DFT results

Q: What does DFT-LDA give for InF3 [No. 221] (remark: doubtful)?
A: The harmonic mean of the directional hole effective masses is 0.851 m_e.

Task: estimate the DFT-LDA result for ScBN2 [No. 25] (remark: doubtful: the gap is so narrow that the bands may be inverted).
Answer: harmonic mean of the directional hole effective masses 1.237 m_e

Q: What does GGA-PBE give for trigonal Te (remark: doubtful: the gap is so narrow that the bands may be inverted)?
A: The harmonic mean of the directional hole effective masses is 0.107 m_e.
As measured, it has a hole mass of 0.19 m_e.

Q: What does optB88-vdW give for LiLu4ScS8 [F-43m] (on the lattice of LiLu4AlS8)?
A: The harmonic mean of the directional hole effective masses is 0.669 m_e.

Q: What does revTPSS give for ordered In0.5Al0.5N [No. 160] (uniaxial strain ∥ [0001]: -0.8%)?
A: The harmonic mean of the directional hole effective masses is 0.259 m_e, the energy difference ΔE with respect to the unstrained lattice is 1.024 meV atom⁻¹ and the applied uniaxial stress (σ > 0 for tension) is -2.392 GPa.

Q: What does r²SCAN give for SnSi3O8 [C2/m]?
A: The harmonic mean of the directional hole effective masses is 1.331 m_e.

Q: What does DFT-LDA give for MoSSe [P-6m2] (-0.5% uniaxial strain along [11-20])?
A: The harmonic mean of the directional hole effective masses is 0.822 m_e, the energy difference ΔE with respect to the unstrained lattice is 0.315 meV atom⁻¹ and the applied uniaxial stress (σ > 0 for tension) is -1.044 GPa.

Q: What does GGA-PBE give for MgO [Fm-3m] (+2.4% biaxial strain in the (001) plane, other dimensions held)?
A: The harmonic mean of the directional hole effective masses is 0.845 m_e.

Task: estimate the GGA-PBEsol result for Ba2PbTiO6 [No. 25] (uniaxial strain ∥ [100]: -1.2%) (remark: doubtful).
Answer: harmonic mean of the directional hole effective masses 2.151 m_e

Task: estimate the PW91 result for an ultrathin sheet of ordered In0.5Ga0.5S (remark: doubtful).
Answer: harmonic mean of the directional hole effective masses 2.439 m_e

Q: What does r²SCAN give for KLaTi2O6 [No. 38] (remark: doubtful)?
A: The harmonic mean of the directional hole effective masses is 1.219 m_e.

Task: estimate the GGA-PBEsol result for Na2TaNbO6 [No. 123] (shear strain of +3.38% between the [001] and [100] directions) (remark: doubtful).
Answer: harmonic mean of the directional hole effective masses 1.652 m_e

Task: estimate the r²SCAN+D3(BJ) result for AlBN2 [No. 115] (remark: doubtful).
Answer: harmonic mean of the directional hole effective masses 0.711 m_e

Q: What does GGA-PBE give for tetragonal rutile SnO2 (ε_biax = +0.5% in the (001) plane)?
A: The harmonic mean of the directional hole effective masses is 1.468 m_e, the energy difference ΔE with respect to the unstrained lattice is 0.410 meV atom⁻¹ and the mean biaxial stress (tension positive) is 1.308 GPa.

Q: What does PBE+D3(BJ) give for Ga2AlAs3 [No. 8] (Cm ordering, 50% unlike pairs)?
A: The harmonic mean of the directional hole effective masses is 0.120 m_e.

Q: What does GGA-PBEsol give for an ultrathin sheet of ordered AlSe0.5S0.5 (isotropic in-plane strain of -1%)?
A: The harmonic mean of the directional hole effective masses is 2.493 m_e.

Task: estimate the vdW-DF2 result for Zn2TiSnO6 [No. 146] (remark: doubtful).
Answer: harmonic mean of the directional hole effective masses 2.918 m_e

Q: What does GGA-PBE give for BaSrF2Cl2 [Imma] (-0.75% uniaxial strain along [001])?
A: The harmonic mean of the directional hole effective masses is 1.531 m_e, the energy difference ΔE with respect to the unstrained lattice is 0.176 meV atom⁻¹ and the applied uniaxial stress (σ > 0 for tension) is -0.261 GPa.

Task: estimate the GGA-PBEsol result for LiAgCl2 [No. 160].
Answer: harmonic mean of the directional hole effective masses 1.907 m_e, G_Hill 4.50 GPa, VRH Young's modulus 12.80 GPa, elastic modulus C11 32.25 GPa and elastic modulus C12 23.50 GPa

Q: What does PBE+D3(BJ) give for rock-salt RbBr [Fm-3m] (-3% uniaxial strain along [001], other dimensions held)?
A: The harmonic mean of the directional hole effective masses is 1.250 m_e, the energy difference ΔE with respect to the unstrained lattice is 6.178 meV atom⁻¹ and the applied uniaxial stress (σ > 0 for tension) is -1.370 GPa.

Task: estimate the GGA-PBEsol result for Cd4Se3Te [Cm] (+1.12% shear strain between [010] and [100]) (remark: doubtful: the gap is so narrow that the bands may be inverted).
Answer: harmonic mean of the directional hole effective masses 0.105 m_e

Task: estimate the r²SCAN result for Na2Ti3Cl8 [R3m].
Answer: harmonic mean of the directional hole effective masses 7.083 m_e

Task: estimate the AM05 result for ScTaO4 [I-4m2] (-1.5% uniaxial strain along [100]).
Answer: harmonic mean of the directional hole effective masses 1.829 m_e, energy difference ΔE with respect to the unstrained lattice 2.883 meV atom⁻¹ and applied uniaxial stress (σ > 0 for tension) -4.644 GPa

Q: What does GGA-PBEsol give for cubic PbTiO3?
A: The harmonic mean of the directional hole effective masses is 0.410 m_e.